| Compound | Symmetry | Case | Method | Remark | Result |
|---|---|---|---|---|---|
| the gas-phase reaction WO2I → WOI + O | - | - | a collision-limit estimate on ωB97M-V//PBE0-D3(BJ) with Lindemann falloff | not checked against measurements | log10 of an upper bound on the rate constant in s⁻¹ (300 °C, in 100 Pa of N2) -46.1 |
| electron-attachment-induced cleavage of vapor-phase ClOF into neutral ClO and the atomic fluorine anion | - | - | PBE0-D3(BJ)//ωB97X-D3(BJ) | not checked against measurements | thermochemical threshold energy at 0 K -1.71 eV |
| Ru(0001) (clean) | - | band of the rock of NH2 bonded to two Ru (one mode per cell) at the reacting site after the step NH3 → NH2* + H* (NH3 dissociates at a bond to H), 1.0 nm² supercell | rev-vdW-DF2 | not checked against measurements; the product may have lower forms | infrared intensity (per cell, field normal to the surface) 0.0 km/mol |
| rutile-phase TiO₂ with 1 substitutional Ge on the Ti sublattice per 8-formula-unit supercell | - | commensurately strained (101) thin film on MoO₂, film space group P1, ideal rutile frame, monodomain, mechanically clamped (constant strain), 0 K | r²SCAN+rVV10 with PBEsol's Born charges and ε∞ | this method missed its lab check; the cell is polar, so this may be a frozen ferroelectric's response; r2SCAN+rVV10 missed a lab check of how strain shifts anatase's soft mode; undoped rutile TiO2 comes out much too soft | polarization induced by 1 MV/cm (normal to the film, in the softer sense) 7.75 μC/cm²; energy density stored at 1 MV/cm (normal to the film, in the softer sense) 3.85 J/cm³ |
| bixbyite In₂O₃ | Ia-3 | F replacing O (F_O) | HSE | a further charge may be stable; this method missed its lab check | highest stable charge 1 e; lowest stable charge 0.00 e |
| Mo | Im-3m | Mn on Mo's site | GGA-PBEsol | a doubtful electronic state; it may have changed its form; this method missed its lab check | change in formation energy at -2% biaxial strain in the (110) plane -154 meV |
| the gas-phase dissociative ionization e⁻ + Si(nBu)Cl2 → Si(nBu)Cl + Cl⁺ + 2 e⁻ | - | - | CCSD(T)//ωB97X-D3(BJ) | not checked against measurements | thermochemical threshold energy at 0 K 16.22 eV |
| a-In–Ga–Zn–O with cation ratio In:Ga:Zn = 3:1:1 | - | O atom (neighbours Ga at 1.89 Å (which has 4 O), Zn at 1.97 Å (3 O), Zn at 2.09 Å (5 O), In at 2.16 Å (5 O); 2.58 Å from the defect) at an O vacancy (charge +2; the missing O was bonded to 2 In and 2 Zn; nearest metals In at 2.2 Å, In at 2.3 Å, Zn at 2.4 Å, Zn at 2.8 Å and Zn at 3.0 Å), smeared by 1 eV, energy axis anchored to the peak position measured for ZnO | LAK with a full core hole on r²SCAN geometries | such values missed their lab check; a learned potential made the glass | onset of the O K-edge absorption (where the cross-section reaches 0.25 Mb) 532.48 eV; centroid of the O K-edge absorption (over 528 to 548 eV) 538.49 eV; peak energy of the O K-edge absorption (1st of 2 peaks) 534.9 eV; peak energy of the O K-edge absorption (2nd of 2 peaks) 538.4 eV |
| a-SiO₂ with a surface OH coverage of 4.1 per nm² | - | reaction O-H* + Si(nPr)Cl3 → O-Si(nPr)Cl2* + HCl (Si(nPr)Cl3 = trichloro(propyl)silane), 1.45 nm² surface unit cell | r²SCAN+rVV10 | one patch of a glass that a learned potential made; the slab has a lower form | length of the new Si-O bond in the product 1.62 Å |
| amorphous InGaZnO₄ generated with a cooling rate of 3 K/ps | - | H atom (neighbours Zn at 1.72 Å (which has 4 O), In at 1.96 Å (5 O); nearest O at 2.58 and 2.58 Å) at an O vacancy holding one H (charge +1; as H on metal; the missing O was bonded to 2 Ga and 1 Zn; nearest metals Ga at 1.8 Å, Ga at 2.0 Å, Zn at 2.7 Å, Zn at 2.9 Å and Zn at 3.2 Å) | r²SCAN | such values missed their lab check, which had only other elements; a learned potential made the glass | quadrupole coupling C_Q of ²H 0.035 MHz; field-gradient asymmetry η 0.63 |
| antipolar orthorhombic (Pbca) Hf0.5Zr0.5O2 with Lu on 12.5% of the cation sites and Nb on 12.5% of the cation sites | - | stress-free, one quasi-random Hf12Zr12Lu4Nb4O64 cell | LDA | not checked against measurements | shortest edge of the pseudocubic cell 4.966 Å; middle edge of the pseudocubic cell 5.022 Å; longest edge of the pseudocubic cell 5.191 Å |
| an O vacancy near the interface of amorphous Al2O3 on amorphous InGa3Zn2O8 | - | 2.3 Å into the amorphous InGa3Zn2O8 from interface 2, total charge +1, reaction: H in the O vacancy → the vacancy + H on a nearby anion | r²SCAN + harmonic transition-state theory | one path at one site in one model; only H's modes are counted; no tunnelling; not checked against measurements | kinetic isotope effect on the forward rate, hydrogen over deuterium (at 125 °C) 2.1; kinetic isotope effect on the forward rate, hydrogen over deuterium (at 400 °C) 1.7 |
| monoclinic HfO2 | P21/c | Au on Hf's site, charge 0, spin 1/2, about C1 symmetry, nucleus: Hf with 7 O at 2.04 to 2.25 Å, 3.49 Å from the atom with the most spin | HSE | this charge is never the stable one; the isotropic part lacks core polarization | isotropic ¹⁷⁷Hf hyperfine coupling a -5.43 MHz; axial ¹⁷⁷Hf hyperfine coupling b (A∥ = a + 2b) 0.35 MHz |
| Rh(111) (clean surface) | - | O atom (bonded to C and Si, and to Rh of the surface; one of 3 alike) of intact adsorbed Si(OEt)4, θ = 1.01 nm⁻² | r²SCAN on r²SCAN+rVV10 geometries | - | Bader charge of O (ground state) -1.37 e; range of the initial-state O 1s shifts over the like atoms (highest less lowest) 0.07 eV |
| gaseous Zn(OiPr)2 | - | name: diisopropoxozinc | ωB97X-D3(BJ) | - | Hirshfeld charge on the Zn atom 0.60 e; Hirshfeld charge on each isopropoxo ligand -0.30 e |
| Ga dangling bond (backed by three N) with added H near the interface of SiO2 on the polar faces of Al0.25Ga0.75N | - | in Al₀.₂₅Ga₀.₇₅N, 0.5 Å from the metal-polar Al₀.₂₅Ga₀.₇₅N(0001)/SiO₂ interface (no. 1) | TASK | one site in one model; a metastable level in HSE06; a lower structure may be missing; the passivant doesn't stay bonded at the defect; the defect moves or rebonds away from this site; a nearby site is lower; a lower state of another sort isn't counted; the same calculation in HSE06 missed its lab check | transition level above valence band of Al0.25Ga0.75N (+2/+1) 2.75 eV |